Calculated properties

Q: What does r2SCAN+U give for ZnCo₄O₈ (C2/m, monoclinic)?
A: The atomic volume is 10 Å³ per atom.

Q: What does r2SCAN give for LaNbSn₃ (P6₃/mmc, hexagonal)?
A: The ρλ along the worst axis is 43.8 ×10⁻¹⁶ Ω m².